francium sodium molybdenum bromide (Fr2NaMoBr6) in Fm-3m by r²SCAN+U+rVV10 → net spin moment 0.00 μB per atom
ZrTaMn4 in R3m by DFT (r2SCAN) → net spin moment 0.77 μB per atom
NaTlFeBr5 in C2/c by r²SCAN+U+rVV10 → net spin moment 0.00 μB per atom
sodium lithium tungsten fluoride (NaLiWF6) in C2/c by r²SCAN+U → net spin moment 0.22 μB per atom
actinium ruthenium oxide (Ac2RuO6) in P2_1/c by DFT (r2SCAN) → net spin moment 0.22 μB per atom
intermetallic Gd3Co3Ga in Cmcm by DFT (r2SCAN) → net spin moment 2.70 μB per atom
intermetallic NbFeRu2 in P4/mmm by DFT (r2SCAN) → net spin moment 0.00 μB per atom
intermetallic Ta6CrRu3 in P2_1/m by DFT (r2SCAN) → net spin moment 0.00 μB per atom
scandium carbide (Sc2C) in Cmcm by DFT (r2SCAN) → net spin moment 0.06 μB per atom
SrNiF4 in Cmcm by r²SCAN+U → net spin moment 0.00 μB per atom
Cs4KCr3Cl12 in I4/mmm by r²SCAN+U+rVV10 → net spin moment 0.55 μB per atom
intermetallic La4CoGa12 in Im-3m by DFT (r2SCAN) → net spin moment 0.00 μB per atom
cesium silver plutonium sulfide (CsAgPuS3) in Cmcm by r²SCAN+rVV10 → net spin moment 0.67 μB per atom
B2 RhGd by DFT (r2SCAN) → net spin moment 3.48 μB per atom [experiment: RhGd (phase not stated): saturation moment per atom 3.3 μB (4.2 K)]
RuNaH2Cl8 in C2/m by r²SCAN+rVV10 → net spin moment 0.00 μB per atom
intermetallic La2Co2Ni15 in R-3m by DFT (r2SCAN) → net spin moment 0.59 μB per atom
magnesium vanadium oxide (MgV4O10) in Pm by r²SCAN+U → net spin moment 0.00 μB per atom
sodium vanadium fluoride (NaVF4) in P2_1/c by r²SCAN+U → net spin moment 0.00 μB per atom
intermetallic ScFe4In in F-43m by DFT (r2SCAN) → net spin moment 1.59 μB per atom
intermetallic Hf2Fe3Sn in P6_3/mmc by DFT (r2SCAN) → net spin moment 0.00 μB per atom
copper nickel bromide (Cu2NiBr8) in P-1 by r²SCAN+U+rVV10 → net spin moment 0.00 μB per atom
FrCuNpSe3 in Cmcm by r²SCAN+rVV10 → net spin moment 0.00 μB per atom
intermetallic Ti4CrAu3 in P4/mmm by DFT (r2SCAN) → net spin moment 0.00 μB per atom
barium actinium manganese sulfide (BaAc2MnS5) in I4/mcm by r²SCAN+rVV10 → net spin moment 0.00 μB per atom